Q: What does r²SCAN give for tetragonal RbF2 (No. 139)?
A: The bulk modulus B_0 is 24 GPa.

Q: What does PBEsol give for monoclinic Li2SnI4 (No. 12)?
A: The a-axis lattice constant is 15.69 angstrom, the unit cell dimension b is 4.389 angstrom, the lattice constant c is 7.331 angstrom, the calculated density is 4.636 g/cc, the average nearest-neighbor distance ⟨d_NN⟩ is 2.922 angstrom and the mean interatomic distance between tin and its 6 nearest neighbouring atoms is 3.154 angstrom.

Q: What does PBEsol give for the (100) surface of Ni3Al (Pmmn) (6.1 Å film)?
A: The work function is 5.1 eV.

Task: estimate the AM05 result for a Bi(Si) center (site 1 of 3) in tetragonal Co6HfZr2Si6 (No. 139) (x_Bi = 8.33%).
Answer: density of electronic states g(E) within roughly 0.4 eV on either side of the Fermi level 0.637 states/eV per atom

Q: What does r²SCAN give for the (100) surface of tetragonal SrMg2InSn (No. 107) (d_slab = 11.7 Å) (remark: doubtful: the k-mesh, or the interpolation on it, may be too coarse)?
A: The work function is 3.6 eV.

Task: estimate the HSE06 result for tetragonal VCr2Mn (No. 139).
Answer: density of electronic states g(E) within roughly 0.4 eV on either side of the Fermi level 0.331 states/eV per atom

Task: estimate the HSE06 result for the (11-20) surface of rhombohedral Y2BiTe (No. 166) (d_slab = 6.6 Å).
Answer: work function 3.3 eV

Task: estimate the SOGGA result for tetragonal VHfTaC3 (No. 107).
Answer: density of electronic states g(E) within roughly 0.2 eV on either side of the Fermi level 0.481 states/eV per atom

Q: What does HSE06 give for the (100) surface of Sc5AsSe5 (C2/m) (17.1 Å film)?
A: The work function is 3.5 eV.

Q: What does HSE06 give for tetragonal V2PtSi2 (No. 127)?
A: The density of electronic states g(E) within roughly 0.2 eV on either side of the Fermi level is 0.549 states/eV per atom.

Q: What does r2SCAN+D3(BJ)-ATM give for a freestanding sheet of rhombohedral Y2CBr2 (No. 166) (N = 2 layers)?
A: The average electron effective mass is 0.37 m_0.

Q: What does HSE06 give for a neutral V(Ti) center (site 1 of 3) in hexagonal Ti6TaAlC4 (No. 187) (48-atom supercell, referenced to the pure elements) (remark: doubtful: it includes the strain energy of another functional's geometry)?
A: The E_form is 6.2 eV.